Calculated properties

Compound & Symmetry & System & Method & Remark & Result & expt. \\
\hline
CrNbO$_4$ & Cmmm & on the lattice of TiNbO4 & DFT-PBE & without LO-TO splitting & highest Γ-point phonon frequency 647 cm-1 & - \\
ordered K$_{0.5}$Na$_{0.5}$HTe & Pm & +3.6% uniaxial strain along [010] & PET-MAD-S 1.6 (machine-learned potential) & - & mean atomic volume 27.7 A^3/atom & - \\
CuAlO2 & P4mm & - & MACE-MPA-0 (machine-learned potential) & - & lowest ω$_{opt}$(Γ) (< 0 if imaginary) -262.5 cm-1 & - \\
Al$_3$As$_2$Sb & P3m1 & -0.75% uniaxial strain along [0001] & DFT-PBEsol & without LO-TO splitting & highest Γ-point phonon frequency 371 cm-1 & - \\
YCd$_4$PO$_4$ & P4/mmm & - & SevenNet-l3i5 (machine-learned potential) & - & compression modulus 94 GPa & - \\
cubic perovskite SrTiO$_3$ & - & - & DFT-r2SCAN & - & calculated bandgap 2.26 eV & band gap 3.26 eV (perovskite) \\
ordered WSe$_{0.5}$Te$_{1.5}$ & P3m1 & - & DFT-PBE & doubtful: it includes the strain energy of another functional's geometry & E$_{form}$ -0.17 eV per atom & - \\
Hf$_3$CoRu$_2$B$_3$ & Amm2 & - & DFT-PBEsol & - & lattice parameter along the a axis 3.191 Å; cell length b 11.07 Å; c-axis lattice parameter 6.267 Å; calculated density 12.44 g/cm^3; average nearest-neighbor distance ⟨d$_{NN}$⟩ 2.341 Å; minimum first-shell coordination distance d$_{min}$ of Hf 2.479 Å & - \\
PbRuO3 & Pm-3m & - & PET-OMat-S (machine-learned potential) & - & mean atomic volume 12.7 A^3/atom & - \\
ordered Ge$_{0.5}$Si$_{2.5}$N$_4$ & Pm & -4.5% biaxial strain in the (001) plane, other dimensions held & DFT-PBE & - & electron effective mass 0.77 m_0 & - \\
ordered InP$_{0.4}$Sb$_{0.6}$ & R3m & - & DFT-PBE & doubtful: so small a gap may close between the k-points & calculated bandgap 0.03 eV & - \\
otavite (CdCO3) & R-3c & - & HSE06@PBE & - & calculated lowest direct bandgap 5.471 eV & - \\
ordered Cr$_2$Ga$_{0.5}$Al$_{0.5}$C & P$\bar{6}$m2 & -1% biaxial strain in the (0001) plane & DFT-PBEsol & - & density of states N(E) averaged over approximately E$_F$ ± 0.2 eV 0.803 states/eV per atom & - \\
HfGeO$_4$ & P$\bar{4}$m2 & - & DFT-PBE & - & calculated density 8.038 g/cm^3; average nearest-neighbor distance ⟨d$_{NN}$⟩ 1.954 Å; lattice parameter along the a axis 3.454 Å; c-axis lattice parameter 5.458 Å; mean distance d$_{avg}$ of the 4 nearest atoms from the Ge site 1.929 Å & - \\
Ta & Im$\bar{3}$m & - & DFT (LDA) & - & density of states N(E) averaged over approximately E$_F$ ± 0.2 eV 1.307 states/eV per atom; average band velocity magnitude at E$_F$ 6.236 10⁵ m/s & - \\
ordered AgTa$_{0.5}$Nb$_{0.5}$O$_3$ & R$\bar{3}$ & +2% uniaxial strain along [0001], other dimensions held & DFT-PBEsol & - & hole effective mass m$_h$* harmonically averaged over directions 1.570 m_0; E$_{strain}$ 3.577 meV/atom; longitudinal stress in uniaxial tension (+) or compression (−) 5.245 GPa & - \\
ordered Ba$_{0.5}$Sr$_{0.5}$Hf$_{0.5}$Ti$_{0.5}$O$_3$ & F$\bar{4}$3m & - & DFT-PBEsol & - & lowest ω$_{opt}$(Γ) (< 0 if imaginary) -67.95 cm-1; one-third of the trace of the high-frequency dielectric tensor 5.386; mean long-wavelength refractive index 2.321; birefringence Δn (n$_e$ − n$_o$) 0.000 & - \\
RuNbO$_4$ & I$\bar{4}$m2 & - & MACE-MPA-0 (machine-learned potential) & - & mean atomic volume 12.6 A^3/atom & - \\
cristobalite-type BPO4 & I-4 & - & DFT-PBEsol & - & C33 158.8 GPa; C44 61.20 GPa; Poisson's ratio (Hill) 0.110; longitudinal sound speed in the polycrystalline material 7.030 km/s; transverse sound velocity v$_t$ of the polycrystalline aggregate 4.655 km/s; θ$_D$ from the mean sound velocity 688.3 K & - \\
ordered Cd$_{0.5}$Hg$_{0.5}$BrI & Pmm2 & - & HSE06@PBE & - & calculated bandgap 2.36 eV & - \\
In$_5$AlN$_6$ & P31m & - & r2SCAN+D3(BJ)-ATM & - & electron effective mass 0.08 m_0 & - \\
Ni2TiAl & Fm-3m & - & PBEsol+SOC & - & density of states N(E) averaged over approximately E$_F$ ± 0.2 eV 0.852 states/eV per atom; average band velocity magnitude at E$_F$ 2.888 10⁵ m/s & - \\
Mg$_2$GeO$_2$Se$_2$ & Cm & - & MACE-MPA-0 (machine-learned potential) & - & lowest ω$_{opt}$(Γ) (< 0 if imaginary) 20.08 cm-1 & - \\
ScCu2InO4 & P-3m1 & -3% biaxial strain in the (0001) plane & DFT-PBEsol & - & E$_{strain}$ 18.29 meV/atom & - \\
PbHgSe$_2$ & - & 2D sheet, -1.5% biaxial strain in its plane & PET-MAD-S 1.6 (machine-learned potential) & without LO-TO splitting & highest Γ-point phonon frequency 180 cm-1 & - \\
ordered Hf$_{0.5}$Ti$_{0.5}$O$_2$ & P$\bar{4}$m2 & - & MACE-MPA-0 (machine-learned potential) & - & mean atomic volume 10.7 A^3/atom & - \\
Si$_2$N$_2$O & Cmc2$_1$ & +3% uniaxial strain along [010], other dimensions held & DFT-PBE & without LO-TO splitting & highest Γ-point phonon frequency 1030 cm-1 & - \\
TiSi2GeO8 & P-1 & at 12 GPa & GLLB-SC & - & hole effective mass m$_h$* harmonically averaged over directions 1.567 m_0 & - \\
B2 RhAl & - & - & SCAN & doubtful & average band velocity magnitude at E$_F$ 5.496 10⁵ m/s & - \\
GaAlBi2 & P3m1 & -1.5% uniaxial strain along [0001] & r2SCAN+D3(BJ) & - & density of states N(E) averaged over approximately E$_F$ ± 0.2 eV 0.021 states/eV per atom & - \\
Al2PSb & R3m & -1% biaxial strain in the (0001) plane & DFT-PBEsol & - & mean atomic volume 24.3 A^3/atom & - \\
WSTe & Pm & - & optB88-vdW & - & density of states N(E) averaged over approximately E$_F$ ± 0.4 eV 0.289 states/eV per atom & - \\